- YPdSn (#157), neutral Sn_Pd (next to 3 Sn and 6 Y), 27-site supercell: HISS density of electronic states g(E) within roughly 0.4 eV on either side of the Fermi level 0.275 states/eV per atom
- PtAg₄ (#166), Zn_Ag (next to 12 Ag), site fraction 1/28: r2SCAN meta-GGA density of electronic states g(E) within roughly 0.4 eV on either side of the Fermi level 0.324 states/eV per atom
- TiNi2Cu (P4/mmm), Pt substituting for Ni, 12.5% Pt: r2SCAN+SOC density of electronic states g(E) within roughly 0.4 eV on either side of the Fermi level 0.473 states/eV per atom
- IrCo₇ (#225): HSE03 density of electronic states g(E) within roughly 0.4 eV on either side of the Fermi level 0.279 states/eV per atom, spin polarization ratio near the Fermi energy -42.80 %, max. atomic spin moment m_s 2.084 μ_B
- TaNbMo₄P₆ (#187), As_P (next to 3 Mo and 3 Ta), site fraction 1/18: r2SCAN meta-GGA density of electronic states g(E) within roughly 0.4 eV on either side of the Fermi level 0.432 states/eV per atom
- In₅AlAs₃Sb₃ (#38), Se_As (next to 6 In), site fraction 1/12: DFT-LDA density of electronic states g(E) within roughly 0.4 eV on either side of the Fermi level 0.366 states/eV per atom
- Nb₄IrPd₃Si₄ (#6), neutral Vac_Si (site 4 of 4), 24-site supercell: HSE12s density of electronic states g(E) within roughly 0.4 eV on either side of the Fermi level 0.397 states/eV per atom
- Y5Co2Pt (Fmmm), Ni substituting for Co, 1 in 8: HSE06 hybrid DFT density of electronic states g(E) within roughly 0.4 eV on either side of the Fermi level 0.580 states/eV per atom
- NiCuSn₄ (#123): r2SCAN meta-GGA density of electronic states g(E) within roughly 0.4 eV on either side of the Fermi level 0.379 states/eV per atom
- Sc₂S (#129), neutral Oᵢ, 24-site supercell: r2SCAN meta-GGA density of electronic states g(E) within roughly 0.4 eV on either side of the Fermi level 0.727 states/eV per atom
- HfPd₅Al (#123), Au_Pd (12-fold site), site fraction 1/20: DFT (PBEsol) density of electronic states g(E) within roughly 0.4 eV on either side of the Fermi level 0.166 states/eV per atom
- HfZrN₂ (#187): mBEEF density of electronic states g(E) within roughly 0.4 eV on either side of the Fermi level 0.248 states/eV per atom
- YCo₂P₂ (#164), C_P, site fraction 1/12: r2SCAN+SOC density of electronic states g(E) within roughly 0.4 eV on either side of the Fermi level 0.640 states/eV per atom
- Ni₃C (#167), Al_Ni, 4.17% Al doping: AM05 density of electronic states g(E) within roughly 0.4 eV on either side of the Fermi level 0.566 states/eV per atom
- Ni₅GaSe₈ (#119), P_Se (next to 1 Ga and 3 Ni), site fraction 1/16: optB88-vdW density of electronic states g(E) within roughly 0.4 eV on either side of the Fermi level 0.614 states/eV per atom
- TiCu₂Al (#10), neutral Al_Ti, 36-site supercell: HSE06 hybrid DFT density of electronic states g(E) within roughly 0.4 eV on either side of the Fermi level 0.512 states/eV per atom